Computed values

tetragonal BiOCl in P4/nmm, +2% uniaxial strain along [001], other dimensions held by PBE+D3(BJ) -> average nearest-neighbor distance 2.580 angstrom, shortest center-to-vertex distance in the O coordination polyhedron 2.333 angstrom, d_max from O to its first coordination shell 2.333 angstrom
Mg2AsCl in R3m, +2.25% uniaxial strain along [0001], other dimensions held by PBE -> average nearest-neighbor distance 2.556 angstrom, shortest center-to-vertex distance in the As coordination polyhedron 2.481 angstrom, d_max from As to its first coordination shell 2.547 angstrom
Al3P2As in Imm2, using the Ga3P2As cell parameters by PBEsol -> average nearest-neighbor distance 2.369 angstrom, ⟨dNN⟩ (Al site, 4-fold coordination) 2.386 angstrom
quartz (SiO2) in P3221, +1.6% (0001) biaxial strain, out-of-plane dimension fixed by PBE -> average nearest-neighbor distance 1.626 angstrom, shortest center-to-vertex distance in the Si coordination polyhedron 1.626 angstrom, d_max from Si to its first coordination shell 1.628 angstrom
WReO6, sheet by PBEsol (remark: doubtful) -> average nearest-neighbor distance 1.796 angstrom, shortest center-to-vertex distance in the O coordination polyhedron 1.678 angstrom
NiAs-type CoS, using the CrS cell parameters by PBEsol -> average nearest-neighbor distance 2.371 angstrom, ⟨dNN⟩ (Co site, 6-fold coordination) 2.371 angstrom
Sc3Hf2N3O4 in Immm, on the lattice of Sc3Ti2N3O4 by PBEsol -> average nearest-neighbor distance 1.956 angstrom, ⟨dNN⟩ (Hf site, 6-fold coordination) 1.983 angstrom
InAlAsSb in Pmm2, on the lattice of InGaAsSb by PBE -> average nearest-neighbor distance 2.656 angstrom, ⟨dNN⟩ (Al site, 4-fold coordination) 2.592 angstrom
monoclinic WO2, using the HfO2 cell parameters by PBEsol -> average nearest-neighbor distance 2.077 angstrom, ⟨dNN⟩ (W site, 7-fold coordination) 2.126 angstrom
GeBi2Te4, sheet, +1% biaxial strain in its plane by PBEsol -> average nearest-neighbor distance 3.006 angstrom, distance between the outermost atomic planes 11.01 angstrom, shortest center-to-vertex distance in the Ge coordination polyhedron 2.827 angstrom, d_max from Ge to its first coordination shell 2.827 angstrom
Al3NPSb in P3m1, [11-20] axis strained by +3%, remaining dimensions unchanged by PBEsol -> average nearest-neighbor distance 2.179 angstrom, shortest center-to-vertex distance in the Al coordination polyhedron 1.867 angstrom, d_max from Al to its first coordination shell 2.395 angstrom
TiSn2S6 in P-3m1, using the TiSn2Se6 cell parameters by PBE+D3(BJ) -> average nearest-neighbor distance 2.571 angstrom, ⟨dNN⟩ (S site, 3-fold coordination) 2.571 angstrom
Hg2CdSTe2 in Imm2, using the Hg2ZnSTe2 cell parameters by PBEsol -> average nearest-neighbor distance 2.627 angstrom, ⟨dNN⟩ (Cd site, 4-fold coordination) 2.620 angstrom
RbBr in Pm-3m, +4.5% shear strain between [001] and [110] by LDA -> average nearest-neighbor distance 3.361 angstrom, shortest center-to-vertex distance in the Br coordination polyhedron 3.361 angstrom, d_max from Br to its first coordination shell 3.506 angstrom
ScAs in Fm-3m, using the ScP cell parameters by PBEsol -> average nearest-neighbor distance 2.627 angstrom, ⟨dNN⟩ (As site, 6-fold coordination) 2.627 angstrom
ordered Sn0.5Ge0.5Se2, 2D sheet by PBEsol -> average nearest-neighbor distance 2.591 angstrom, distance between the outermost atomic planes 3.124 angstrom, lattice parameter along the a axis 3.685 angstrom, b-axis lattice constant 6.397 angstrom, ⟨dNN⟩ (Se site, 3-fold coordination) 2.631 angstrom
TiSeTe, sheet, on the lattice of MoSeTe by PBE -> average nearest-neighbor distance 2.605 angstrom, distance between the outermost atomic planes 3.837 angstrom, ⟨dNN⟩ (Ti site, 6-fold coordination) 2.668 angstrom
ZnMn2Se4 in Fd-3m, [001] axis strained by +1.5%, remaining dimensions unchanged by PBEsol -> average nearest-neighbor distance 2.466 angstrom, shortest center-to-vertex distance in the Mn coordination polyhedron 2.530 angstrom, d_max from Mn to its first coordination shell 2.547 angstrom
Mo4Se3S5 in Cm, -3.6% biaxial strain in the (100) plane, other dimensions held by r2SCAN+D3(BJ) -> average nearest-neighbor distance 2.405 angstrom, shortest center-to-vertex distance in the Mo coordination polyhedron 2.368 angstrom, d_max from Mo to its first coordination shell 2.507 angstrom
Sn2PbSi in Pmm2, [010] axis strained by +2.25%, remaining dimensions unchanged by PBEsol -> average nearest-neighbor distance 2.723 angstrom, shortest center-to-vertex distance in the Pb coordination polyhedron 2.734 angstrom, d_max from Pb to its first coordination shell 2.882 angstrom
MgZnO2 in R-3m, +2% uniaxial strain along [0001], other dimensions held by PBEsol -> average nearest-neighbor distance 2.127 angstrom, shortest center-to-vertex distance in the Mg coordination polyhedron 2.112 angstrom, d_max from Mg to its first coordination shell 2.129 angstrom
CuMnSb in I-4m2, [100] axis strained by -4.5%, remaining dimensions unchanged by PBEsol -> average nearest-neighbor distance 2.535 angstrom, shortest center-to-vertex distance in the Cu coordination polyhedron 2.535 angstrom, d_max from Cu to its first coordination shell 2.568 angstrom
MnCoFe3Ni3 in P-4m2, on the lattice of MnCoPt3Ni3 by LDA (remark: doubtful) -> average nearest-neighbor distance 2.545 angstrom, ⟨dNN⟩ (Fe site, 12-fold coordination) 2.568 angstrom
ordered W0.75Mo0.25Te2 in Pm, +3% (001) biaxial strain, out-of-plane dimension fixed by PBE+D3(BJ) -> average nearest-neighbor distance 2.759 angstrom, shortest center-to-vertex distance in the W coordination polyhedron 2.712 angstrom, d_max from W to its first coordination shell 2.935 angstrom
TlGeI3 in R3m, using the CsGeI3 cell parameters by r2SCAN -> average nearest-neighbor distance 2.905 angstrom, ⟨dNN⟩ (Tl site, 12-fold coordination) 4.266 angstrom
LaRh2As2 in P4/nmm, +1.5% (001) biaxial strain, out-of-plane dimension fixed by r2SCAN -> average nearest-neighbor distance 2.657 angstrom, shortest center-to-vertex distance in the As coordination polyhedron 2.475 angstrom, d_max from As to its first coordination shell 2.574 angstrom
Zn2HfGeO6 in R3, using the Zn2HfSnO6 cell parameters by PBEsol -> average nearest-neighbor distance 1.985 angstrom, ⟨dNN⟩ (Ge site, 6-fold coordination) 1.959 angstrom
ordered Zr0.5Ti0.5H in Pm, +1.5% (001) biaxial strain, out-of-plane dimension fixed by PBE -> average nearest-neighbor distance 1.943 angstrom, shortest center-to-vertex distance in the Zr coordination polyhedron 2.030 angstrom, d_max from Zr to its first coordination shell 2.058 angstrom
ZrSnTe4 in P-3m1, +1% biaxial strain in the (0001) plane, other dimensions held by r2SCAN+D3(BJ) -> average nearest-neighbor distance 2.933 angstrom, shortest center-to-vertex distance in the Sn coordination polyhedron 2.941 angstrom, d_max from Sn to its first coordination shell 2.941 angstrom
ZnNiSb2 in P-3m1, using the AuNiSb2 cell parameters by PBE -> average nearest-neighbor distance 2.687 angstrom, ⟨dNN⟩ (Zn site, 8-fold coordination) 2.866 angstrom
Sc5AlN6 in C2/m, +3% (001) biaxial strain, out-of-plane dimension fixed by PBE -> average nearest-neighbor distance 2.240 angstrom, shortest center-to-vertex distance in the Al coordination polyhedron 2.206 angstrom, d_max from Al to its first coordination shell 2.239 angstrom
Pb2Si3 in Cm, using the Sn2Si3 cell parameters by PBEsol -> average nearest-neighbor distance 2.448 angstrom, ⟨dNN⟩ (Pb site, 4-fold coordination) 2.638 angstrom